Compound  Symmetry  Case  Theory  Lattice constant a [Å]  Lattice constant c [Å]  Density [g/cm³]  Mean distance to the nearest neighbour [Å]  Shortest distance from P to its first shell of neighbours [Å]  Longest distance from P to its first shell of neighbours [Å]
In2PSb  P3m1  at 4 GPa  LDA  4.225  7.016  5.854  2.544  2.480  2.540